Calculated properties

crystal, symmetry, method, result
tetragonal FrCmSe4, #125, r2SCAN+rVV10, theoretical minimum direct energy gap 1.48 eV; theoretical band-gap energy (incl. SOC) 0.87 eV
orthorhombic Mg3Pt3Al, #65, r²SCAN, Bader volume averaged over Mg sites 6.3 Å^3; Bader volume averaged over Pt sites 30.6 Å^3; Bader volume averaged over Al sites 8.4 Å^3
K3LuB24, Amm2, r²SCAN, Bader volume averaged over K sites 16.1 Å^3; Bader volume averaged over Lu sites 14.9 Å^3; Bader volume averaged over B sites 9.6 Å^3
ZrTi4Mn5, P4/mmm, r²SCAN, formation enthalpy -0.10 eV/atom
orthorhombic La2SeS2, #36, r2SCAN+rVV10, CBM effective mass 0.46 m₀
Eu2B5O9Cl, Pnn2, r2SCAN shifted to the HSE06 gap, n∞ 1.67; ε_inf 2.78; optical constant n at 589 nm 1.69; zero-frequency electronic birefringence Δn(0) 0.007; optical birefringence at 589 nm 0.012; Abbe value 37
cubic Nb3Ni20B6, #225, r²SCAN, mean atomic volume 10.0 Å³ per atom
rhombohedral Sc3In3ZrSe8, #166, r2SCAN+rVV10, real dielectric function ε1(633 nm) 14; imaginary relative permittivity (2nk) at 633 nm 5.6
MnCoRhSi, F-43m, r²SCAN, net magnetic moment μ 1.25 Bohr magnetons per atom
tetragonal ScCoRu2C, #123, r²SCAN, fractional change in magnetic moment per fractional change in volume 2.61; incompressibility K 222 GPa
hexagonal Ca2Pt9Ga6, #191, r²SCAN, formation enthalpy -0.78 eV/atom
orthorhombic UPu2S6, #71, r²SCAN, magnetic moment on the uranium atom 1.64 Bohr magnetons; magnetic moment on the plutonium atom 4.28 Bohr magnetons